First-principles data

compound & case & method & remark & Al 2p XPS peak position in binding energy (EF = 0, calibrated to one measured peak) [eV] \\
\hline
TaN(001)/a-Al2O3/TaN(001) stack & Al atom (bonded to 3 O at 1.85 to 1.90 Å and 1 Ta at 2.71 Å; 2.4 Å into the amorphous Al2O3 from the electrode's outer plane) in a stack & PBEsol ΔSCF on r2SCAN geometries & atoms' shifts narrowly missed their lab check; one small model of the interface; the stack has a lower, rebuilt form; the oxide's binding energies are probably too high & 74.78 \\
monoclinic HfO2(010) between TiN(001) electrodes & added Al atom (bonded to 5 O at 1.77 to 2.02 Å; 3.3 Å into the monoclinic HfO2(010) from the electrode's outer plane) at Al on Hf's site (3.3 Å into the monoclinic HfO2(010) from the electrode's outer plane) in a stack & r2SCAN ΔSCF & atoms' shifts narrowly missed their lab check; one small model of the interface; the stack has a lower, rebuilt form; the oxide's binding energies are probably too high & 75.27 \\
amorphous Al2O3 between Mo(110) electrodes with 6.2 more O per nm² & added Al atom (bonded to 3 O at 1.84 to 1.90 Å and 1 Mo at 2.75 Å; 1.0 Å outside the electrode's outer plane) at Al on Mo's site (1.0 Å outside the electrode's outer plane) in a stack & r2SCAN ΔSCF & atoms' shifts narrowly missed their lab check; one small model of the interface; the stack has a lower, rebuilt form; the oxide's binding energies are probably too high & 73.87 \\